Calculated properties

Task: estimate the LDA result for LaAl2B in P6_222.
Answer: DOS within ~0.4 eV of E_F 0.484 states/eV per atom